formula	case	functional	remark	result
gaseous WF5(NEt2)	name: (diethylamido)pentafluorotungsten	ωB97M-V//ωB97X-D3(BJ)	not checked against measurements	vertical ionization potential 9.92 eV; electron affinity (vertical) 2.29 eV; adiabatic electron affinity (AEA) 2.68 eV; VDE of the anion 3.11 eV
gaseous MoCp2(OH)2	name: bis(cyclopentadienyl)dihydroxomolybdenum	ωB97M-V//ωB97X-D3(BJ)	not checked against measurements	vertical ionization potential 6.54 eV; adiabatic ionization energy (AIE) 6.17 eV
gaseous AsO(OH)	name: hydroxooxoarsenic	ωB97M-V//ωB97X-D3(BJ)	not checked against measurements	vertical ionization potential 10.78 eV; adiabatic ionization energy (AIE) 10.48 eV; electron affinity (vertical) 0.60 eV; adiabatic electron affinity (AEA) 0.90 eV; VDE of the anion 1.10 eV
gaseous IrCp(NCMe)	name: (acetonitrile)(cyclopentadienyl)iridium	PBE0-D3(BJ)//ωB97X-D3(BJ)	not checked against measurements	vertical ionization potential 5.77 eV; adiabatic ionization energy (AIE) 5.64 eV; adiabatic electron affinity (AEA) 0.87 eV; VDE of the anion 1.46 eV
gaseous Ta(NtBu)(NEtMe)3	name: (tert-butylimido)tris(ethylmethylamido)tantalum (TBTEMT)	r2SCAN-D4//ωB97X-D3(BJ)	not checked against measurements	vertical ionization potential 6.77 eV; adiabatic ionization energy (AIE) 6.56 eV
gaseous POF2	name: difluorooxophosphorus	PBE0-D3(BJ)//ωB97X-D3(BJ)	not checked against measurements	vertical ionization potential 11.54 eV; adiabatic ionization energy (AIE) 10.17 eV; electron affinity (vertical) 2.29 eV; adiabatic electron affinity (AEA) 3.12 eV; VDE of the anion 3.76 eV
gaseous Al(NMe2)3	name: tris(dimethylamido)aluminium	ωB97M-V//ωB97X-D3(BJ)	-	vertical ionization potential 7.92 eV
gaseous SiF4(NMe3)	name: tetrafluoro(trimethylamine)silicon	ωB97M-V//ωB97X-D3(BJ)	not checked against measurements	vertical ionization potential 11.17 eV; adiabatic ionization energy (cation is a weakly bound complex of fragments) 8.11 eV
gaseous AlMeF2	name: difluoro(methyl)aluminium	CCSD(T)//ωB97X-D3(BJ)	-	vertical ionization potential 11.99 eV; adiabatic ionization energy (AIE) 10.74 eV
gaseous RuI(CO)2	name: dicarbonyliodoruthenium	B2GP-PLYP-D3(BJ)//ωB97X-D3(BJ)	not checked against measurements	vertical ionization potential 8.85 eV; adiabatic ionization energy (AIE) 8.32 eV; adiabatic electron affinity (AEA) 3.17 eV
gaseous Ge(NMe2)4	name: tetrakis(dimethylamino)germane	ωB97M-V//ωB97X-D3(BJ)	not checked against measurements	vertical ionization potential 7.67 eV; adiabatic ionization energy (AIE) 7.22 eV
gaseous NbCl	name: niobium monochloride	CCSD(T)//ωB97X-D3(BJ)	not checked against measurements	vertical ionization potential 7.39 eV; adiabatic ionization energy (AIE) 7.14 eV; electron affinity (vertical) 1.13 eV
gaseous TaCl2(OH)	name: dichloro(hydroxo)tantalum	B2GP-PLYP-D3(BJ)//ωB97X-D3(BJ)	not checked against measurements; a ground state's spin is unsure	vertical ionization potential 7.18 eV; adiabatic ionization energy (AIE) 7.09 eV; electron affinity (vertical) 0.65 eV; adiabatic electron affinity (AEA) 0.97 eV
gaseous YF3	name: yttrium trifluoride	CCSD(T)//ωB97X-D3(BJ)	not checked against measurements	vertical ionization potential 13.80 eV; electron affinity (vertical) 0.77 eV; adiabatic electron affinity (AEA) 1.06 eV; VDE of the anion 1.31 eV
gaseous InH2(NEtMe)	name: (ethylmethylamido)dihydridoindium	CCSD(T)//ωB97X-D3(BJ)	not checked against measurements	vertical ionization potential 7.92 eV; adiabatic ionization energy (AIE) 7.41 eV; adiabatic electron affinity (AEA) 0.46 eV; VDE of the anion 1.17 eV
gaseous TaF5(py)	name: pentafluoro(pyridine)tantalum	ωB97M-V//ωB97X-D3(BJ)	not checked against measurements	vertical ionization potential 10.71 eV; adiabatic ionization energy (AIE) 10.28 eV; electron affinity (vertical) 0.66 eV; adiabatic electron affinity (AEA) 1.27 eV; VDE of the anion 1.81 eV